{"formula": "rhombohedral ordered In0.5Ga0.5As", "sg": "R-3m", "xc": "HSE06", "calculated energy gap [eV]": 0.00, "expt.": "In0.5Ga0.5As (alloy, F-43m): band gap = 0.72 eV (polycrystal, 300 K, direct, n = 5e16 to 2.5e18 cm-3, photoconductivity)"}